| Formula | Symmetry | System | Theory | Remark | γ_surf [J/m2] |
|---|---|---|---|---|---|
| trigonal GdAl2Si2(11-20) | P-3m1 | film 6.3 angstroms in thickness | PBEsol | - | 1.19 |
| ScSeS | C2/m | (001) surface, 15.1 Å film | LDA | doubtful: it includes the strain energy of another functional's geometry | 0.53 |
| α-cristobalite GeO2(100) | - | film 7.5 angstroms in thickness | PET-OMAD-S+D3(BJ) (machine-learned potential) | - | 0.67 |
| tetragonal V4WIr5(101) | P4/mmm | film 10.8 angstroms in thickness | r2SCAN | doubtful: the cells may differ in a second way, such as a distortion that only some of them made, so their differences needn't come from the stated change | 3.00 |
| SrPt4Ga2 | P42/mnm | (001) surface, 10.0 Å film | r2SCAN+SOC | doubtful: it includes the strain energy of another functional's geometry | 1.49 |
| Ba2MgAu6Si | R-3m | (11-20) surface, 13.5 Å film | SG4 | doubtful: it includes the strain energy of another functional's geometry | 0.74 |
| hexagonal FeCoPt(11-20) | P-6m2 | film 8.2 angstroms in thickness | r2SCAN | - | 2.00 |
| tetragonal ScAg4(110) | I4/m | film 4.6 angstroms in thickness | r2SCAN+SOC | doubtful: it includes the strain energy of another functional's geometry | 1.22 |
| tetragonal RhAu8(001) | I4/mmm | film 6.1 angstroms in thickness | PBEsol | - | 1.39 |
| TlGaSe2 | I4/mcm | (100) surface, 15.9 Å film | r2SCAN | - | 0.20 |
| monoclinic RuCo2Ni3Al6(100) | P2/m | film 6.0 angstroms in thickness | CHGNet 0.3.0 (machine-learned potential) | - | 1.23 |
| tetragonal RhPd4Ni4(100) | I4/mmm | film 7.9 angstroms in thickness | r2SCAN+rVV10 | - | 2.24 |
| trigonal TaMoAs2(10-10) | P-3m1 | film 5.7 angstroms in thickness | r2SCAN+SOC | - | 1.17 |
| Mg2HfZr3N6 | C2/m | (010) surface, 14.3 Å film | SevenNet-0 (machine-learned potential) | - | 1.64 |
| PtSnS | Pca21 | (100) surface, 12.2 Å film | r2SCAN | - | 1.13 |
| ScRu2Bi | Fm-3m | (110) surface, 9.1 Å film | mBEEF | doubtful: it includes the strain energy of another functional's geometry | 1.59 |
| AgGaS2 | Pmn21 | (100) surface, 5.8 Å film | r2SCAN | - | 0.30 |
| tetragonal YHf4Ru5(101) | P4/mmm | film 12.7 angstroms in thickness | N12 | doubtful: it includes the strain energy of another functional's geometry | 2.72 |
| tetragonal Na2CdSnS4(100) | I-4 | film 12.9 angstroms in thickness | r2SCAN | - | 0.38 |
| tetragonal Mg4Au5Al(101) | P4/mmm | film 12.7 angstroms in thickness | MACE-MPA-0 (machine-learned potential) | - | 0.95 |
| trigonal Zr2N(10-10) | P-3m1 | film 5.6 angstroms in thickness | LDA | doubtful: it includes the strain energy of another functional's geometry | 2.62 |
| PbFCl-type BaFI(100) | - | film 9.2 angstroms in thickness | AM05 | - | 0.34 |
| orthorhombic InGaSb2(010) | Pmc21 | film 7.7 angstroms in thickness | MS2 | doubtful: it includes the strain energy of another functional's geometry | 0.44 |
| monoclinic WTiSiGe3(100) | C2 | film 10.5 angstroms in thickness | r2SCAN+SOC | doubtful: it includes the strain energy of another functional's geometry | 1.46 |